Q: What does r2SCAN meta-GGA give for ReAlSi (space group I4mm, #107)?
A: The volume is 13.5 Å³/atom.

Q: What does DFT-LDA give for Ru3Sn (space group Cmcm)?
A: The bulk modulus is 248 GPa.